With HSE, we obtain for gallium indium nitride (GaIn2N3) [Cc, No. 9] a median energy of optical transitions of 6.532 eV.
Calculations on SnSO [P213, No. 198] with r²SCAN yield a median energy of optical transitions of 4.528 eV and a formation energy referenced to the Pa-3 phases of SnO2 and SnS2 of 89.69 meV/atom.